First-principles data

1. V_O filled by one H in amorphous In-W-O, In:W = 14:1, mean over sites, Fermi level at the conduction band minimum, against ½O2 and ½H2: DFT (r2SCAN) (remark: a learned potential made the glass; not checked against measurements; single trapped electrons weren't searched, and may be lower in hybrids; some of its traps are shallow in r2SCAN, and may ionise in a larger cell; at some sites another trap is over 1 eV lower) E_f (q = -1) 5.44 eV
2. β-Si3N4(0001) with 6.0 surface NH2 and 6.0 surface NH species per square nanometre, reaction N-H* + VOCl3 → N-VOCl2* + HCl (first ligand exchange), 1.50 nm² supercell: transition-state theory on HSE06-D3(BJ)//r2SCAN+rVV10 with a ωB97M-V cluster correction (remark: r2SCAN+rVV10 missed its lab check on barriers) log10 r (r in s⁻¹ per free site), from the gas phase at 1 Torr and 400 °C 4.3, log10 of the rate constant in s⁻¹ from the adsorbed state at 100 °C 6.4, log10 of the rate constant in s⁻¹ from the adsorbed state at 200 °C 7.7, log10 of the rate constant in s⁻¹ from the adsorbed state at 300 °C 8.6, log10 of the rate constant in s⁻¹ from the adsorbed state at 400 °C 9.2
3. acac ligand detachment from Ir(acac)3* to give Ir(acac)2* + acac* on Ir(211) with H preadsorbed at 5.5 × 10¹⁴ atoms/cm², 1.82 nm² cell, acac: acetylacetonate: harmonic transition-state theory on optB88-vdW//rev-vdW-DF2 (remark: the same calculation in rev-vdW-DF2 missed its lab check on clean surfaces' barriers; any barrier to entering the layer is left out; DFT didn't follow the whole path; may be too fast, as any rise to the separated fragments isn't counted) log10 of the reactive sticking coefficient at 300 °C, neglecting site blocking by the layer -0.2
4. adsorbate-free GaN(10-10), gain peak (mostly the antisymmetric C-H stretch of CH3 bonded to N; the lower in wavenumber of 2 such) in the infrared difference spectrum (after less before, reacting groups only, field normal to the surface, 20 cm-1 line width) of the step SiMe3(NMe2) → SiMe3* + NMe2*, 1.0 nm² surface cell: r2SCAN+rVV10 (remark: not checked against measurements; the product may have lower forms) integrated absorption intensity A gained per cell, as for one IR line of equal height 42 km/mol
5. Pt(cyclo[CCHCHCHCH]) adsorbed on Pt(111): rev-vdW-DF2 (remark: this method missed its lab check; an adsorbate's ring lies on the surface, and has nearly left its metal) formation energy, ΔE_form, using solid Pt, CH4 gas and H2 gas as references 5.68 eV
6. palladium at the Σ5 (310)[001] symmetric tilt grain boundary in bcc molybdenum, solute coverage of one atom per 0.78 nm²: DFT-PBEsol (remark: the same calculation in r2SCAN missed its lab check) solute segregation energy to the lowest-energy site from a substitutional site in bulk Mo (negative if bound) -0.77 eV
7. amorphous In-Ga-Zn-O (In:Ga:Zn = 1:1:2), O atom (neighbours Ga at 1.83 Å (which has 4 O), Zn at 1.89 Å (3 O), In at 2.11 Å (5 O); 3.67 Å from the defect) at an O vacancy (charge +2; the missing O was bonded to 1 In and 2 Zn; nearest metals Zn at 2.0 Å, Zn at 2.4 Å, In at 2.7 Å, Ga at 3.1 Å and Ga at 3.5 Å), broadened by 1 eV, energy scale aligned to the experimental peak of ZnO: LAK with a full core hole on r2SCAN geometries (remark: such values missed their lab check; a learned potential made the glass) oxygen K-edge XAS onset (0.25 Mb cross-section threshold) 531.73 eV, absorption-weighted mean photon energy ⟨E⟩ at the O K edge from 528 to 548 eV 538.69 eV, O K-edge XANES peak energy (peak 1 of 5) 532.8 eV, energy position of oxygen K-edge XANES peak 2 of 5 534.5 eV, oxygen K-edge NEXAFS peak position (3rd peak out of 5) 537.1 eV, O K-edge XANES peak energy (peak 4 of 5) 540.0 eV
8. amorphous Ga-Zn-O with Ga:Zn = 1:5, Ga atom (bonded to 4 O; 2.86 Å from the defect) at interstitial H (charge -1; as H on metal; nearest metals Zn at 1.7 Å, Zn at 1.7 Å, Ga at 2.9 Å, Zn at 3.2 Å and Zn at 3.2 Å): DFT (r2SCAN) (remark: not checked against measurements; a learned potential made the glass; usually not the lowest form at this charge; without the cell's charged background, about 0.2 eV higher per unit of positive charge; with the core hole its sign may differ) Ga 1s binding energy shift without final-state effects, relative to the Ga average in the defect-free film -0.50 eV, change in the atom's initial-state Ga 1s binding energy on introducing the defect -0.34 eV
9. O_i near the a-Al2O3/a-In3GaZn2O8 interface, 2.9 Å into the amorphous Al2O3 from interface 2, bonded to 2 Al + 1 In at charge +2, bonded to 2 Al + 1 Zn at charge -2, Fermi level at the VBM of amorphous In3GaZn2O8, against O2 molecules: hybrid DFT (HSE06) (remark: one site in one model; its depth differs with its charge; not checked against measurements) E_f (q = -1) 3.21 eV
10. the reaction SiH3CH3* → CH3* + SiH3* on Ru/Si-terminated CsCl-type RuSi(110) precovered with 13.4 O per nm², 0.97 nm² cell: harmonic transition-state theory on rev-vdW-DF2 (remark: this method missed its lab check on clean surfaces' barriers; the surface itself rearranges; the layer rearranges into a lower form than its reference; it may split as it lands; the layer has a lower arrangement that the search missed; counts from the reactant's rearranged layer; the top may be too high, as its layer is in a higher form than the reactant's; may include a further rebuilding of the surface) log₁₀ of the forward rate constant kf (s⁻¹) at 200 °C -30.3, log₁₀ of the forward rate constant kf (s⁻¹) at 300 °C -23.2, log₁₀ of the forward rate constant kf (s⁻¹) at 400 °C -18.2
11. ordered Hf0.5Zr0.5O2 (Pc, monoclinic), nearest-neighbor F_O–Ti_Hf pair, polar orthorhombic phase, Hf and Zr in alternate (001) planes, charge 0, spin 1/2, on the O site with 2 Hf and 1 Zr at a mean 2.11 Å, about C1 symmetry, nucleus: Zr with 7 O at 2.04 to 2.25 Å, 3.35 Å from the atom with the most spin: r2SCAN on HSE06 geometries (remark: not checked against measurements) quadrupolar coupling constant of ⁹¹Zr 15.9 MHz
12. Al diffusion along the coincidence interface of Cu(111) with two sheets of 2H-MoS2, surface cell ratio 19:12, misorientation 6.6°, ε1 = -0.2% and ε2 = -0.2% in MoS2: r2SCAN+rVV10 (remark: the same calculation in r2SCAN missed its lab check; an idealized interface) E_seg relative to the most stable bulk Cu site (negative = bound) 0.06 eV